| crystal | symmetry | system | method | remark | result |
|---|---|---|---|---|---|
| GaAs | F-43m, no. 216 | O_i at the As-terminated core of the Lomer dislocation, Burgers vector 1/2⟨110⟩, line along ⟨110⟩, glide plane (001), core structure: 5/7 ring, one defect per 16.0 Å of line | HSE06 on r²SCAN geometries | the same calculation in r2SCAN missed its lab check in Si; may be much too strong, as the cell's other dislocations add to the shear; includes the potential of a charged line, which depends on the cell; the crystal between the cell's cores is strongly sheared | binding energy of the defect to the dislocation, positive for attraction, Fermi level 47% of the way from VBM to CBM, charge state -2 at the core vs 0 in the bulk 1.55 eV; dislocation binding energy of the defect with charge -2, positive if attractive 2.78 eV |
| Si | Fd-3m, no. 227 | Cd dopant at an Si lattice site, 1/2⟨110⟩{001} Lomer edge dislocation,, Burgers vector 1/2⟨110⟩, line along ⟨110⟩, glide plane (001), core structure: 5/7 ring, one defect per 15.4 Å of line | HSE06 on r²SCAN geometries | the same calculation in r2SCAN missed its lab check; the crystal between the cell's cores is strongly sheared | segregation energy to the dislocation with EF at VBM + 0.23 eV, sign chosen so that positive means attraction 1.60 eV; segregation energy to the dislocation with EF at VBM + 0.93 eV, sign chosen so that positive means attraction 1.98 eV |